Computed values

InGa2Sb3 in C222_1, no. 20 by GGA-PBEsol -> calculated band gap E_g 0.00 eV
CdAlBiTe in Cm, no. 8 by SevenNet-l3i5 (machine-learned potential) -> G_VRH 10.70 GPa, VRH Young's modulus 29.24 GPa, c11 51.69 GPa, c12 29.92 GPa, c13 25.44 GPa, c33 61.99 GPa
InCrO3 in R-3, no. 148 by GGA-PBEsol -> minimum optical phonon frequency ω_min at the Γ point (imaginary modes negative) 136.6 cm⁻¹
FeRhNi6 in P-6m2, neutral Ni vacancy (site 1 of 2), 24-atom cell, from the pure elements by PET-OMat-S (machine-learned potential) -> defect formation enthalpy ΔH_f 1.48 eV